Calculated properties

monoclinic lanthanum bismuth telluride LaBi3Te6 (P2_1/m, monoclinic), (10-2) surface plane by r²SCAN → surface energy 0.22 J/m2
V3Al2C (P4132), (211) surface by r²SCAN → surface energy 2.58 J/m2
RuAl2 (I4/mmm), (001) surface by r²SCAN → surface energy 1.77 J/m2
monoclinic palladium boride Pd4B (C2/c, monoclinic), (021) surface plane by RPBE → surface energy 1.14 J/m2